Simulation summary

| crystal | space group | system | method | result |
|---|---|---|---|---|
| Mn2Al3 | P4_132 | - | r2SCAN | pressure coefficient dω/dp of the highest optical phonon 7.0 cm-1/GPa; −∂ln ν/∂ln V for the topmost phonon mode 1.65; lowest mode Grüneisen parameter γ_i, excluding modes below 50 cm-1 1.0; bulk modulus 84 GPa |
| FrK4F5 | C2/m | - | r2SCAN | mean vibrational wavenumber of the Fr sublattice 54 cm^-1; mean vibrational wavenumber of the K sublattice 130 cm^-1; mean vibrational wavenumber of the F sublattice 176 cm^-1 |
| alpha-Zn2V2O7 | C2/c | for T = 300 K | r2SCAN | median heat-carrier MFP 16 nm; v_median of heat-carrying phonons 2.5 km/s; median relaxation time of heat-carrying phonons 5.9 ps |
| Sr2NiTeO6 | P2_1/c | - | r2SCAN+U | mean onsite force constant of the strontium atoms 114 N/m; mean onsite force constant of the nickel atoms 168 N/m; mean onsite force constant of the tellurium atoms 762 N/m; mean onsite force constant of the oxygen atoms 197 N/m |